Simulation summary

Task: estimate the HISS+SOC result for the (100) surface of TaGeSb (space group P4/nmm) (5.6 Å film).
Answer: work function 4.8 eV